At the r2SCAN+rVV10 level, K2CuMgBr5 (#36) shows a mh* (∥ a) of 1.3 m_e and a mh* (∥ c) of 5.8 m_e.
According to hybrid DFT (HSE06), TlCuInF6 (#74) has a size of the largest magnetic moment inside any copper atomic sphere of 0.83 μ_B.
At the DFT (r2SCAN) level, Rh5Pt6Cu (#71) shows a mean net atomic charge of Rh from Bader analysis of 0.19 e, a mean net atomic charge of Pt from Bader analysis of -0.23 e and a mean net atomic charge of Cu from Bader analysis of 0.41 e.
At the r2SCAN+rVV10 shifted to the HSE06 gap level, C13H12O5 (#4) shows a long-wavelength refractive index of 1.71, a high-frequency dielectric constant of 2.92, an index of refraction at 589 nm of 1.75, a Δn (long-wavelength limit) of 0.170, a 589 nm birefringence of 0.201 and a Vd of 25.
According to DFT (r2SCAN), SrPtTeO6 (P312) has an electron density-of-states effective mass of 5.2 m_e, a conduction-band effective DOS at 300 K of 3e+20 cm^-3, an energy offset of the second conduction band from the first of 0.43 eV, a hole mass of 5.5 m_e, a DOS effective mass m*_DOS (holes) of 8.8 m_e and a 300 K effective density of valence-band states NV of 6.6e+20 cm^-3.
At the DFT (r2SCAN) level, Na2CuF4 (#14) shows a Cu–F nearest-neighbor distance of 1.88 Å and a Na–F nearest-neighbor distance of 2.23 Å.
According to r2SCAN+U shifted to the HSE06 gap, La3VO6 (#36) has a refractive index along the a axis at 589 nm of 2.03, a refractive index along the b axis at 589 nm of 2.05 and a refractive index along the c axis at 589 nm of 2.07.
According to r2SCAN+rVV10, Ba4ZnBi8 (#25) has a density ρ of 8.36 g/cm^3.
According to r2SCAN + SOC, C32H30N4O10 (#2) has a SOC-induced valence-band spin splitting of 0.00 meV, an α (VB spin splitting) of 0.00 eV Å, a spin-splitting energy ΔE (CB) of 0.00 meV and a k-linear conduction-band spin-splitting coefficient of 0.00 eV Å.
According to DFT (r2SCAN), BaMg13 (#226) has a L* value of 92, a CIE a* of 1, a b* value of -1 and a C* (CIELAB color) of 1.
At the r2SCAN+rVV10 level, Ba2Ge2Bi (#65) shows a ΔHf of -0.8 eV/atom.
At the r2SCAN+rVV10 level, MgCd3Te4 (#121) shows a bandgap pressure coefficient αP of 86.1 meV/GPa, a computed volumetric deformation potential of the energy gap of -3.58 eV, a computed direct-gap volume deformation potential aV of -3.58 eV and a bulk modulus B of 41.6 GPa.
According to r2SCAN+rVV10, Rb3K2NpS6 (#12) has a volume per atom of 30 Å^3/atom.
According to DFT (r2SCAN), KBaInF6 (#163) has an electron density-of-states effective mass of 0.61 m_e, a conduction-band effective DOS at 300 K of 1.2e+19 cm^-3, an energy offset of the second conduction band from the first of 1.36 eV, a hole mass of 9.7 m_e, a DOS effective mass m*_DOS (holes) of 23 m_e and a 300 K effective density of valence-band states NV of 2.8e+21 cm^-3.
At the DFT (r2SCAN) level, VCo6Si (P4/mmm) shows a spectral width of the indefinite-permittivity range of 0.00 eV and an average interband ε₂ between 800 and 2500 nm of 47.
At the DFT (r2SCAN) level, Zr4CrZn3 (#123) shows a relative change in magnetic moment per unit volumetric strain, (dM/M)/(dV/V) of 2.82 and a bulk modulus B of 107 GPa.